1. transfer of CO from adsorbed Ir(CO) to the Ir(100) surface, leaving an Ir adatom: optB88-vdW//rev-vdW-DF2 (remark: the same calculation in rev-vdW-DF2 missed its lab check) intrinsic activation energy of the surface step, from the adsorbed reactant 0.49 eV
2. the reaction HCOOH* → HCO* + OH* on Rh(111) precovered with 1.3 acac per nm², 1.57 nm² cell, acac: acetylacetonate: RPBE//rev-vdW-DF2 (remark: the barrier may be too high, as the path starts above the reactants' lowest state) intrinsic activation energy of the surface step, from the adsorbed reactant 0.71 eV, reverse activation energy relative to the separately adsorbed products 0.54 eV